{"formula": "TiO2 anatase", "case": "(100) film at -2% biaxial strain, space group Imma, the ideal anatase cell's axes", "xc": "r²SCAN+rVV10", "remark": "this method missed its lab check; r2SCAN+rVV10 missed a lab check of how strain shifts anatase's soft mode", "soft-mode frequency along a [cm-1]": 196, "soft-mode frequency along b [cm-1]": 282, "soft-mode frequency along c [cm-1]": 363, "soft-mode share of the ionic permittivity along a": 0.88, "soft-mode share of the ionic permittivity along b": 0.67, "soft-mode share of the ionic permittivity along c": 0.99}
{"formula": "Be-doped rock-salt MgO (4 Be replacing Mg in 16 formula units)", "case": "epitaxial (111) film, in-plane biaxial strain of -1%, single quasirandom supercell with P1 symmetry, a ≤ b ≤ c in pseudocubic notation", "xc": "DFT (PBEsol)", "remark": "the same calculation in r2SCAN+rVV10 missed its lab check; for one orientation of the dopants; r2SCAN+rVV10 missed a lab check of how strain shifts anatase's soft mode", "soft-mode frequency along a [cm-1]": 380, "soft-mode frequency along b [cm-1]": 465, "soft-mode frequency along c [cm-1]": 434, "soft-mode share of the ionic permittivity along a": 0.13, "soft-mode share of the ionic permittivity along b": 0.08, "soft-mode share of the ionic permittivity along c": 0.10}
{"formula": "TiO2 in the rutile structure with Al on 2 of the Ti sites and 1 O site left vacant in 8 formula units", "case": "lowest arrangement found, (101) film at 0% biaxial strain, space group Cm, the ideal rutile cell's axes", "xc": "r²SCAN+rVV10", "remark": "this method missed its lab check; r2SCAN+rVV10 missed a lab check of how strain shifts anatase's soft mode; undoped rutile TiO2 comes out much too soft", "soft-mode frequency along a [cm-1]": 275, "soft-mode frequency along b [cm-1]": 275, "soft-mode frequency along c [cm-1]": 131, "soft-mode share of the ionic permittivity along a": 0.15, "soft-mode share of the ionic permittivity along b": 0.15, "soft-mode share of the ionic permittivity along c": 0.22}
{"formula": "rutile TiO2 with 2 Bi for Ti and 1 O vacancy in 16 formula units", "case": "lowest arrangement found, stress-free, space group Cm, the ideal rutile cell's axes a ≤ b", "xc": "DFT-LDA", "remark": "the same calculation in r2SCAN+rVV10 missed its lab check; the rutile cell can't hold a distortion that may lower it; the cell is polar, so this may be a frozen ferroelectric's response; undoped rutile TiO2 comes out much too soft", "soft-mode frequency along a [cm-1]": 50, "soft-mode frequency along b [cm-1]": 50, "soft-mode frequency along c [cm-1]": 50, "soft-mode share of the ionic permittivity along a": 0.18, "soft-mode share of the ionic permittivity along b": 0.18, "soft-mode share of the ionic permittivity along c": 0.41}
{"formula": "rutile TiO2 with 1 Zr for Ti in 8 formula units", "case": "(110) film clamped to the lattice of MoO2, space group Cm, the ideal rutile cell's axes a ≤ b", "xc": "r²SCAN+rVV10", "remark": "this method missed its lab check; for one orientation of the dopants; the cell is polar, so this may be a frozen ferroelectric's response; r2SCAN+rVV10 missed a lab check of how strain shifts anatase's soft mode; undoped rutile TiO2 comes out much too soft", "soft-mode frequency along a [cm-1]": 177, "soft-mode frequency along b [cm-1]": 177, "soft-mode frequency along c [cm-1]": 224, "soft-mode share of the ionic permittivity along a": 0.59, "soft-mode share of the ionic permittivity along b": 0.59, "soft-mode share of the ionic permittivity along c": 0.15}
{"formula": "Ruddlesden-Popper Sr3Ti2O7 with 1 Pb for Sr in 2 formula units", "case": "stress-free, space group P1, the ideal Ruddlesden-Popper cell's axes a ≤ b", "xc": "DFT-LDA", "remark": "the same calculation in r2SCAN+rVV10 missed its lab check; the cell is polar, so this may be a frozen ferroelectric's response", "soft-mode frequency along a [cm-1]": 98, "soft-mode frequency along b [cm-1]": 111, "soft-mode frequency along c [cm-1]": 94, "soft-mode share of the ionic permittivity along a": 0.17, "soft-mode share of the ionic permittivity along b": 0.24, "soft-mode share of the ionic permittivity along c": 0.14}
{"formula": "TiO2 in the rutile structure with Ga on 2 of the Ti sites and 1 O site left vacant in 8 formula units", "case": "most stable configuration found, (110)-oriented film coherently strained on MoO2, P1 symmetry, ideal rutile axes with a ≤ b", "xc": "DFT (PBEsol)", "remark": "the same calculation in r2SCAN+rVV10 missed its lab check; for one orientation of the dopants; the cell is polar, so this may be a frozen ferroelectric's response; r2SCAN+rVV10 missed a lab check of how strain shifts anatase's soft mode; undoped rutile TiO2 comes out much too soft", "soft-mode frequency along a [cm-1]": 48, "soft-mode frequency along b [cm-1]": 48, "soft-mode frequency along c [cm-1]": 319, "soft-mode share of the ionic permittivity along a": 0.29, "soft-mode share of the ionic permittivity along b": 0.37, "soft-mode share of the ionic permittivity along c": 0.16}
{"formula": "Ruddlesden-Popper Ca4Hf3O10", "case": "stress-free, space group P21/c, the ideal Ruddlesden-Popper cell's axes a ≤ b", "xc": "DFT-LDA", "remark": "the same calculation in r2SCAN+rVV10 missed its lab check; the Ruddlesden-Popper cell can't hold tilts that may lower it", "soft-mode frequency along a [cm-1]": 178, "soft-mode frequency along b [cm-1]": 178, "soft-mode frequency along c [cm-1]": 173, "soft-mode share of the ionic permittivity along a": 0.15, "soft-mode share of the ionic permittivity along b": 0.15, "soft-mode share of the ionic permittivity along c": 0.26}
{"formula": "GdScO3 crystallized in a perovskite lattice", "case": "(001)-oriented film under -2% biaxial strain, space group P21/m, pseudocubic setting with a ≤ b", "xc": "r²SCAN+rVV10", "remark": "this method missed its lab check; r2SCAN+rVV10 missed a lab check of how strain shifts anatase's soft mode", "soft-mode frequency along a [cm-1]": 177, "soft-mode frequency along b [cm-1]": 129, "soft-mode frequency along c [cm-1]": 94, "soft-mode share of the ionic permittivity along a": 0.21, "soft-mode share of the ionic permittivity along b": 0.49, "soft-mode share of the ionic permittivity along c": 0.12}
{"formula": "a (111) superlattice of perovskite SrTiO3 and LaScO3", "case": "3 and 1 cation planes in turn, stress-free, space group P1, pseudocubic axes a ≤ b ≤ c", "xc": "DFT (PBEsol)", "remark": "the same calculation in r2SCAN+rVV10 missed its lab check; the cell is polar, so this may be a frozen ferroelectric's response; omits the quantum motion that keeps real SrTiO3 non-polar", "soft-mode frequency along a [cm-1]": 144, "soft-mode frequency along b [cm-1]": 141, "soft-mode frequency along c [cm-1]": 170, "soft-mode share of the ionic permittivity along a": 0.24, "soft-mode share of the ionic permittivity along b": 0.11, "soft-mode share of the ionic permittivity along c": 0.16}
{"formula": "TiO2 in the rutile structure with Sc on 2 of the Ti sites and 1 O site left vacant in 8 formula units", "case": "lowest-energy ordering sampled, (001) thin film, biaxial misfit strain of +2%, Imm2 structure, undistorted rutile axes labeled so that a ≤ b", "xc": "DFT-LDA", "remark": "the same calculation in r2SCAN+rVV10 missed its lab check; r2SCAN+rVV10 missed a lab check of how strain shifts anatase's soft mode; undoped rutile TiO2 comes out much too soft", "soft-mode frequency along a [cm-1]": 209, "soft-mode frequency along b [cm-1]": 209, "soft-mode frequency along c [cm-1]": 278, "soft-mode share of the ionic permittivity along a": 0.59, "soft-mode share of the ionic permittivity along b": 0.59, "soft-mode share of the ionic permittivity along c": 0.53}
{"formula": "Ca-doped BaTiO3 perovskite (4 Ca replacing Ba per 8 f.u.)", "case": "one SQS supercell at zero stress, Pmm2 symmetry, apc ≤ bpc ≤ cpc", "xc": "r²SCAN+rVV10", "remark": "this method missed its lab check; the perovskite cell's tilts and polarity may come from its cation order; the cell is polar, so this may be a frozen ferroelectric's response", "soft-mode frequency along a [cm-1]": 94, "soft-mode frequency along b [cm-1]": 74, "soft-mode frequency along c [cm-1]": 169, "soft-mode share of the ionic permittivity along a": 0.30, "soft-mode share of the ionic permittivity along b": 0.50, "soft-mode share of the ionic permittivity along c": 0.17}
{"formula": "Ca-doped SrTiO3 perovskite (2 Ca replacing Sr per 8 f.u.)", "case": "one SQS supercell at zero stress, Pmm2 symmetry, apc ≤ bpc ≤ cpc", "xc": "DFT-LDA", "remark": "the same calculation in r2SCAN+rVV10 missed its lab check; the perovskite cell's tilts and polarity may come from its cation order; the cell is polar, so this may be a frozen ferroelectric's response; omits the quantum motion that keeps real SrTiO3 non-polar", "soft-mode frequency along a [cm-1]": 69, "soft-mode frequency along b [cm-1]": 80, "soft-mode frequency along c [cm-1]": 56, "soft-mode share of the ionic permittivity along a": 0.56, "soft-mode share of the ionic permittivity along b": 0.46, "soft-mode share of the ionic permittivity along c": 0.60}
{"formula": "perovskite SrTiO3 with 1 Ba for Sr in 4 formula units", "case": "(001) film at -2% biaxial strain, space group Cmm2, pseudocubic axes a ≤ b", "xc": "DFT (PBEsol)", "remark": "the same calculation in r2SCAN+rVV10 missed its lab check; for one orientation of the dopants; the cell is polar, so this may be a frozen ferroelectric's response; r2SCAN+rVV10 missed a lab check of how strain shifts anatase's soft mode; omits the quantum motion that keeps real SrTiO3 non-polar", "soft-mode frequency along a [cm-1]": 142, "soft-mode frequency along b [cm-1]": 58, "soft-mode frequency along c [cm-1]": 60, "soft-mode share of the ionic permittivity along a": 0.12, "soft-mode share of the ionic permittivity along b": 0.30, "soft-mode share of the ionic permittivity along c": 0.36}
{"formula": "TiO2:Si (rutile, 1 Si_Ti in 16 f.u.)", "case": "stress-free, space group Fmmm, the ideal rutile cell's axes a ≤ b", "xc": "DFT-LDA", "remark": "the same calculation in r2SCAN+rVV10 missed its lab check; functionals disagree on whether it's polar; undoped rutile TiO2 comes out much too soft", "soft-mode frequency along a [cm-1]": 104, "soft-mode frequency along b [cm-1]": 104, "soft-mode frequency along c [cm-1]": 64, "soft-mode share of the ionic permittivity along a": 0.19, "soft-mode share of the ionic permittivity along b": 0.19, "soft-mode share of the ionic permittivity along c": 0.48}
{"formula": "Be-doped rock-salt MgO (2 Be replacing Mg in 16 formula units)", "case": "one special quasirandom structure, (001) film biaxially strained by +2%, space group P1, pseudocubic a ≤ b", "xc": "r²SCAN+rVV10", "remark": "this method missed its lab check; r2SCAN+rVV10 missed a lab check of how strain shifts anatase's soft mode", "soft-mode frequency along a [cm-1]": 393, "soft-mode frequency along b [cm-1]": 378, "soft-mode frequency along c [cm-1]": 469, "soft-mode share of the ionic permittivity along a": 0.21, "soft-mode share of the ionic permittivity along b": 0.15, "soft-mode share of the ionic permittivity along c": 0.15}
{"formula": "SrHfO3 (perovskite, 8 f.u.) with Al-for-Hf substitution (×2) and O vacancy (×1)", "case": "lowest arrangement found, stress-free, space group Amm2, pseudocubic axes a ≤ b ≤ c", "xc": "DFT-LDA", "remark": "the same calculation in r2SCAN+rVV10 missed its lab check", "soft-mode frequency along a [cm-1]": 71, "soft-mode frequency along b [cm-1]": 71, "soft-mode frequency along c [cm-1]": 132, "soft-mode share of the ionic permittivity along a": 0.16, "soft-mode share of the ionic permittivity along b": 0.16, "soft-mode share of the ionic permittivity along c": 0.21}
{"formula": "coherent rutile TiO2/SiO2 multilayer with periodic (110) stacking", "case": "1 and 3 cation planes in turn, stress-free, space group Pmm2, the ideal rutile cell's axes a ≤ b", "xc": "DFT (PBEsol)", "remark": "the same calculation in r2SCAN+rVV10 missed its lab check; its symmetry isn't settled; undoped rutile TiO2 comes out much too soft", "soft-mode frequency along a [cm-1]": 343, "soft-mode frequency along b [cm-1]": 343, "soft-mode frequency along c [cm-1]": 405, "soft-mode share of the ionic permittivity along a": 0.15, "soft-mode share of the ionic permittivity along b": 0.15, "soft-mode share of the ionic permittivity along c": 0.24}
{"formula": "rutile TiO2", "case": "(110) film strained 50% of the way to the lattice of IrO2, space group Cmm2, the ideal rutile cell's axes a ≤ b", "xc": "DFT-LDA", "remark": "the same calculation in r2SCAN+rVV10 missed its lab check; the cell is polar, so this may be a frozen ferroelectric's response; r2SCAN+rVV10 missed a lab check of how strain shifts anatase's soft mode; undoped rutile TiO2 comes out much too soft", "soft-mode frequency along a [cm-1]": 139, "soft-mode frequency along b [cm-1]": 139, "soft-mode frequency along c [cm-1]": 147, "soft-mode share of the ionic permittivity along a": 0.51, "soft-mode share of the ionic permittivity along b": 0.51, "soft-mode share of the ionic permittivity along c": 0.98}
{"formula": "rutile TiO2 with 1 Ta for Ti and 1 N for O in 8 formula units", "case": "lowest arrangement found, stress-free, space group Cm, the ideal rutile cell's axes a ≤ b", "xc": "DFT (PBEsol)", "remark": "the same calculation in r2SCAN+rVV10 missed its lab check; the cell is polar, so this may be a frozen ferroelectric's response; undoped rutile TiO2 comes out much too soft", "soft-mode frequency along a [cm-1]": 26, "soft-mode frequency along b [cm-1]": 26, "soft-mode frequency along c [cm-1]": 75, "soft-mode share of the ionic permittivity along a": 0.13, "soft-mode share of the ionic permittivity along b": 0.13, "soft-mode share of the ionic permittivity along c": 0.12}
{"formula": "Zr-doped CaTiO3 perovskite (1 Zr replacing Ti per 8 f.u.)", "case": "stress-free, space group P1, pseudocubic axes a ≤ b ≤ c", "xc": "DFT (PBEsol)", "remark": "the same calculation in r2SCAN+rVV10 missed its lab check; the cell is polar, so this may be a frozen ferroelectric's response", "soft-mode frequency along a [cm-1]": 84, "soft-mode frequency along b [cm-1]": 84, "soft-mode frequency along c [cm-1]": 79, "soft-mode share of the ionic permittivity along a": 0.33, "soft-mode share of the ionic permittivity along b": 0.33, "soft-mode share of the ionic permittivity along c": 0.41}
{"formula": "LaInO3 crystallized in a perovskite lattice", "case": "Pnma, cell relaxed at zero pressure, pseudocubic frame with a ≤ b ≤ c", "xc": "r²SCAN+rVV10", "remark": "this method missed its lab check", "soft-mode frequency along a [cm-1]": 111, "soft-mode frequency along b [cm-1]": 141, "soft-mode frequency along c [cm-1]": 141, "soft-mode share of the ionic permittivity along a": 0.26, "soft-mode share of the ionic permittivity along b": 0.21, "soft-mode share of the ionic permittivity along c": 0.21}
{"formula": "anatase cell of 8 TiO2 units with bismuth replacing 1 of the titanium atoms and 1 H in the interstices", "case": "most stable configuration found, fully relaxed cell, P1 symmetry, ideal anatase axes with a ≤ b", "xc": "DFT-LDA", "remark": "the same calculation in r2SCAN+rVV10 missed its lab check; the cell is polar, so this may be a frozen ferroelectric's response", "soft-mode frequency along a [cm-1]": 124, "soft-mode frequency along b [cm-1]": 218, "soft-mode frequency along c [cm-1]": 322, "soft-mode share of the ionic permittivity along a": 0.15, "soft-mode share of the ionic permittivity along b": 0.11, "soft-mode share of the ionic permittivity along c": 0.16}
{"formula": "Ba-doped SrTiO3 perovskite (5 Ba replacing Sr per 8 f.u.)", "case": "Cm (No. 8), single SQS cell at zero stress, a ≤ b ≤ c in the pseudocubic setting", "xc": "r²SCAN+rVV10", "remark": "this method missed its lab check; the cell is polar, so this may be a frozen ferroelectric's response; omits the quantum motion that keeps real SrTiO3 non-polar", "soft-mode frequency along a [cm-1]": 150, "soft-mode frequency along b [cm-1]": 156, "soft-mode frequency along c [cm-1]": 156, "soft-mode share of the ionic permittivity along a": 0.22, "soft-mode share of the ionic permittivity along b": 0.11, "soft-mode share of the ionic permittivity along c": 0.11}